Calculated properties

We ran transition-state theory on HSE06-D3(BJ)//r2SCAN+rVV10 on the reaction C5H9O2* + H2O → tBuCOOH + OH* at a full inhibitor layer of pivalic acid (bound by tBuCOOH + OH* → C5H9O2* + H2O; 3.3 per nm²) on amorphous HfO2 with 6.7 OH per nm² (1.19 nm² cell, gas at 10 Pa) (remark: r2SCAN+rVV10 missed its lab check on layers' densities and losses; one patch of a glass that a learned potential made) and found that its E_A (Arrhenius) for volatile product desorption at 250 °C is 0.78 eV and its decadic logarithm of the rate constant for release of the gaseous product from the surface in s⁻¹ at 250 °C is 11.3. We ran transition-state theory on r2SCAN+rVV10 on the reaction O-H* + Hf(OtBu)4 → O-Hf(OtBu)3* + tBuOH (Hf(OtBu)4 = tetrakis(tert-butoxo)hafnium) on TiN(111) terminated by a full O overlayer where the next N plane would sit, with one H per three O (1.62 nm² surface unit cell, gas-phase pressure of 10 Pa) (remark: this method missed its lab check on sticking probabilities; a lower, reacted state exists; no saddle was found) and found that its log10 of the net rate per site in s⁻¹ at 150 °C, ignoring competing reactions is 4.1, its log10 of the net rate per site in s⁻¹ at 250 °C, ignoring competing reactions is 4.0, its log10 of the net rate per site in s⁻¹ at 350 °C, ignoring competing reactions is 3.7 and its log10 of the net rate per site in s⁻¹ at 450 °C, ignoring competing reactions is 2.2. When bis(diethylamino)silane adsorbed on a full inhibitor layer of aniline (bound by aniline → C6H6N* + ½ H2; 2.7 per nm²) on clean (110) facet of W (supercell area of 1.48 nm²) is calculated with transition-state theory on r2SCAN+rVV10 (remark: not checked against measurements; with estimated vibrations), the Arrhenius activation energy for molecular desorption (250 °C) is 0.76 eV, the log10 of the pre-exponential for desorption of the adsorbed molecule without reaction, in s⁻¹, at 250 °C is 18.9, the log10(k_des/s⁻¹) for molecular desorption at 150 °C is 9.8, the log10(k_des/s⁻¹) for molecular desorption at 250 °C is 11.6 and the log10(k_des/s⁻¹) for molecular desorption at 350 °C is 12.7. We ran optB88-vdW//r2SCAN+rVV10 on the reaction HfCp2Me2 → C12H15Hf* + H* (by C-H scission; HfCp2Me2 = bis(cyclopentadienyl)dimethylhafnium) at a full inhibitor layer of (dimethylamino)trimethylsilane (bound by SiMe3(NMe2) → SiC5H14N* + ½ H2; 1.9 per nm²), less one molecule per cell, on bare Ru(0001) (1.57 nm² cell) (remark: not checked against measurements; an unconfirmed saddle; the inhibitors move aside, over an unknown barrier) and found that its TS energy relative to separated reactants is -1.07 eV, its activation energy E_a referenced to the adsorbed state is -0.05 eV and its increase in TS energy caused by the inhibitor, relative to the uninhibited surface, each at its best site is -0.11 eV.